Within VASP (PBE+U), Be in Al12Ga24N36 is found to have a defect level position above Ev of 0.6933 eV, a DLTS peak temp. of 272 K, a photoluminescence (PL) transition energy of 2.21 eV and an electron radiative capture coefficient of 0.210 10⁻¹³ cm³/s.